DFT results

r2SCAN run on additional H atom in a-Ni₅₀Zr₅₀, mean of the per-cell values (remark: this method missed its lab check on diffusion barriers; a learned potential made the glass) finished: zero-point correction to the activation energy of permeation (from H2 gas) = 0.03 eV
r2SCAN run on additional O atom in a-Ta₇₅Si₂₅, mean of the per-cell values (remark: not checked against measurements; a learned potential made the glass) finished: zero-point correction to the activation energy of permeation (from triplet O2 gas) = 0.01 eV
r2SCAN run on additional N atom in a-WN, mean of the per-cell values (remark: not checked against measurements; a cell of the glass isn't fully settled; a saddle's energy may be too low, if the glass itself settled; one hop may have a higher saddle; leaves out a cell with no converged saddle; exchange with the host's own atoms wasn't searched, and may be easier; a learned potential made the glass) finished: zero-point correction to the activation energy of permeation (from N2 gas) = 0.01 eV, zero-point correction to the activation energy of diffusion = -0.02 eV